[DFT (PBEsol)] alpha-quartz silicon(IV) oxide, +2% biaxial strain in the (0001) plane, other dimensions held: average nearest-neighbor distance = 1.622 Å, shortest Si–neighbor distance in the first coordination shell = 1.622 Å, longest Si–X distance (X = first-shell neighbor) = 1.624 Å
[HSE06@PBE] germanium(II) sulfide (GeS), ultrathin sheet: calculated smallest direct gap = 2.605 eV
[DFT (PBEsol)] columbium carbide (NbC) [P6₃/mmc, No. 194], on the lattice of NbN: DOS within ~0.2 eV of EF = 0.225 states/eV per atom
[DFT (PBE)] Cs₂PdI₂F₄ [C2/m, No. 12]: lattice parameter b = 7.377 Å, conventional-cell β = 125.7 deg
[SevenNet-0 (machine-learned potential)] In₂GeSiO₇ [Cm, No. 8]: bulk modulus B = 134 GPa
[PET-MAD-S 1.6 (machine-learned potential)] Cu₁₂AlZnBi₂ [P6̄m2, No. 187], -2.4% uniaxial strain along [11-20]: E_strain = 1.951 meV per atom, uniaxial stress σ (positive in tension) = -1.991 GPa
[DFT (PBEsol)] AuSn₂Sb₂ [Aea2, No. 41], -1% biaxial strain in the (001) plane: unit-cell parameter a = 6.501 Å, lattice parameter b = 11.95 Å, lattice constant c = 6.487 Å, volumetric mass density = 8.938 g cm⁻³, average nearest-neighbor distance = 2.893 Å, shortest Au–neighbor distance in the first coordination shell = 2.891 Å
[DFT (PBE)] vanadium(III) nitride (VN) [P6₃/mmc, No. 194], started as NiAs type: volumetric mass density = 6.195 g cm⁻³, average nearest-neighbor distance = 2.070 Å, unit-cell parameter a = 2.753 Å, lattice constant c = 5.304 Å, d_min(V–any atom) = 2.070 Å [expt.: VN (cubic, Fm-3m): density = 6.11 g/cm³]
[DFT (PBEsol)] alpha-Ti [P63/mmc], +1% biaxial strain in the (0001) plane, other dimensions held: DOS within ~0.2 eV of EF = 1.073 states/eV per atom, average vF = 2.745 10⁵ m/s, E_strain = 0.953 meV per atom, average in-plane stress (σxx + σyy)/2 (tensile > 0) = 2.662 GPa
[rev-vdW-DF2] Ge₄S₂SeTe [Pm, No. 6]: heat of formation = -0.25 eV per atom
[r2SCAN meta-GGA] Nb2AlC MAX phase [P63/mmc]: heat of formation = -0.63 eV per atom
[rSCAN] NbW3S8 [P-6m2] (remark: doubtful): DOS within ~0.4 eV of EF = 0.181 states/eV per atom